Computed values

At the r2SCAN meta-GGA level, 27R-SiC ((0001) plane strained biaxially by +2%) shows a relative change in the (0001) interplanar spacing of -0.326 %.
According to TPSS, W3Ge2Si4 (space group Fmm2) ((010) plane strained biaxially by -1.6%) has a D(E) averaged from about 0.2 eV below to about 0.2 eV above E_F of 0.093 states/eV per atom.